Calculated properties

Sn3TeS2 (Immm) by r2SCAN+rVV10 => absorption of a small sphere in water (400 to 700 nm) 9.3 μm²/μm³, absorption of a small sphere in water (700 to 1350 nm) 2.3 μm²/μm³
GdTc4Ge2 (Cmmm) by r²SCAN => states at the Fermi level per eV per atom of its element (Gd 5d) 0.38, states at the Fermi level per eV per atom of its element (Gd 4f) 0.042, states at the Fermi level per eV per atom of its element (Tc 4d) 0.79, states at the Fermi level per eV per atom of its element (Ge 4s) 0.023, states at the Fermi level per eV per atom of its element (Ge 4p) 0.29
Ti6FeCo (I4/mmm) by r²SCAN => field gradient Vzz (Fe) -1.49 ×10²¹ V/m², field gradient's asymmetry (Fe) 0.00, field gradient Vzz (Co) -1.14 ×10²¹ V/m², field gradient's asymmetry (Co) 0.00, quadrupole coupling size (Co) 11.5 MHz, highest NQR line (Co) 2.47 MHz
Mg2Rh5B2As (P4/mbm) by r²SCAN => nearest neighbours (Rh–B) 2.16 Å, nearest neighbours (Rh–As) 2.58 Å, nearest neighbours (Mg–B) 2.65 Å
C2H2BrN3Zn (P2_1/c) by r2SCAN+rVV10 => electrons per atom (filled shells, H 1s) 0.7, band centre from the valence band top (filled shells, H 1s) -6.67 eV, electrons per atom (filled shells, Br 4p) 5.7, band centre from the valence band top (filled shells, Br 4p) -0.51 eV
Hf6MoSb2 (P-62m) by r²SCAN => quadrupole coupling size (Sb) 18.7 MHz, highest NQR line (Sb) 5.62 MHz
Pd7Ag4Au (P-1) by r²SCAN => mean Bader charge (Pd) -0.06 e, mean Bader charge (Ag) 0.14 e, mean Bader charge (Au) -0.18 e
Y2HfCu4Ge4 (Immm) by r²SCAN => permittivity at 633 nm (ε1) 8.1, permittivity at 633 nm (ε2) 17
Ag4Zn2Al3 (C2/m) by r²SCAN => resistivity times mean free path along worst axis 14.9 ×10⁻¹⁶ Ω m²
LaHf2Ir2 (I4/mmm) by r²SCAN => states at the Fermi level per eV per atom of its element (La 5d) 1.19, states at the Fermi level per eV per atom of its element (La 4f) 0.086, states at the Fermi level per eV per atom of its element (Hf 5d) 0.92, states at the Fermi level per eV per atom of its element (Ir 5d) 0.25
Sr2Mg3Al (R-3m) by r²SCAN => resistivity times mean free path along worst axis 17.1 ×10⁻¹⁶ Ω m²
RuAl2 (I4/mmm) by r²SCAN => mean Bader basin volume (Ru) 26.9 Å³, mean Bader basin volume (Al) 7.1 Å³
K3ReO4 (I-42m) by r²SCAN => electron mass (in the ab plane) 2.9 m_e
NbNi5Pt6 (Cmmm) by r²SCAN => mean Bader charge (Nb) 1.68 e, mean Bader charge (Ni) 0.32 e, mean Bader charge (Pt) -0.55 e
TlBe2MoF8 (R-3) by r2SCAN+U => volume 14.0 Å³ per atom
CsBiSnCl6 (P312) by r2SCAN shifted to the HSE06 gap with spin–orbit coupling => refractive index at long wavelengths 1.88, electronic permittivity 3.54, refractive index at 589 nm 1.96, birefringence at long wavelengths 0.017, birefringence at 589 nm 0.021, Abbe number 14